DFT results

r2SCAN run on N in place of Si at the interface of Ti5Si3(0001) on Si(111), 0.49×10¹⁴ per cm² (remark: another sort of site lies lower; an idealized interface; this method failed its lab check) finished: n-SBH shift relative to the undoped interface = -0.02 eV
HSE06 + SOC run on InP/AlPSb (Sb fraction 0.625) interface (substrate: InP(001)) finished: barrier height for electrons going from InP to AlP0.375Sb0.625 = 0.484 eV, barrier height for holes going from InP to AlP0.375Sb0.625 = -0.485 eV, calculated bandgap of InP = 1.384 eV, calculated bandgap of AlP0.375Sb0.625 = 1.383 eV
r2SCAN+rVV10 with HSE06 band edges run on R-3 MgTiO3(01-12) on Cm ScAl3N4(010) [wurtzite (11-20)] finished: barrier height for holes going from MgTiO3 to ScAl3N4 = -1.50 eV, barrier height for electrons going from ScAl3N4 to MgTiO3 = -1.28 eV
r2SCAN+rVV10 run on P4/nmm LaOBr(001) deposited on Im-3m W(100) (remark: this method missed its lab check) finished: out-of-plane static dielectric constant of the film = 11.1
r2SCAN+rVV10 run on C2/m Ni3Sn4(100) deposited on P63/mmc MnAs(10-10) finished: W_sep = 1.59 J m-2, shortest distance across the interface = 2.28 Å, work function of Ni3Sn4 minus that of MnAs = -0.38 eV
HSE06 + SOC run on GaAs/AlAsP (P fraction 0.125) interface (substrate: GaAs(110)) finished: barrier height for electrons going from GaAs to AlAs0.875P0.125 = 0.047 eV, barrier height for holes going from GaAs to AlAs0.875P0.125 = 0.635 eV, calculated bandgap of GaAs = 1.304 eV, calculated bandgap of AlAs0.875P0.125 = 1.987 eV
r2SCAN+rVV10 run on Fd-3m La2Hf2O7(110) deposited on Fm-3m Ag(111) (remark: this method missed its lab check) finished: out-of-plane static dielectric constant of the film = 25.1
r2SCAN+rVV10 run on P4/mmm FePt(100) deposited on P6/mmm LaGa2(0001) finished: W_sep = 4.01 J m-2, shortest distance across the interface = 2.88 Å, work function of FePt minus that of LaGa2 = 1.12 eV
r2SCAN with HSE06 band edges run on AlGaN2(0001) contacted by Ti3Rh5 (remark: this method failed its lab check) finished: n-type SBH = 1.76 eV, p-type SBH = 2.42 eV
r2SCAN with hybrid band edges run on amorphous Si0.7Ti0.3O2 on GaN (remark: a learned potential made the glass) finished: barrier height for holes going from GaN to Si0.7Ti0.3O2 = 2.416 eV
r2SCAN+rVV10 run on Pbca HfO2(011) on P63/mmc Ti(0001) (remark: this method missed its lab check) finished: out-of-plane static dielectric constant of the film material (bulk value) = 19.6, surface-normal component of the film material's bulk electronic dielectric tensor = 4.79
HSE06 + SOC run on Ge/MgSSe (Se fraction 0.3125) interface (substrate: Ge(110)) (remark: this method failed a lab check: barrier for electrons) finished: barrier height for electrons going from Ge to MgS0.6875Se0.3125 = 0.439 eV
r2SCAN run on Se substituting for Ge or Si at the SiO2/Si0.5Ge0.5(001) interface, 0.81×10¹⁴ atoms/cm² (remark: another sort of site lies lower; the reference site may not be converged; an idealized interface; this method failed its lab check) finished: E(solute at interface) − E(solute in bulk Si0.5Ge0.5) = 0.10 eV
r2SCAN+rVV10 with HSE06 band edges run on I4/mmm ZrAl3(001) contact on P63/mmc LaSeF(10-10) (remark: this method failed a lab check: a barrier's change between two metals on one substrate) finished: n-type SBH = 0.53 eV, p-type SBH = 1.92 eV
r2SCAN run on HfRh3 on diamond(001) finished: interfacial energy per unit area (γ_int) = 3.97 J m-2
r2SCAN+rVV10 with HSE06 band edges run on Fe(110)/Ga2O3(11−20) (corundum type) interface finished: n-type SBH = 0.80 eV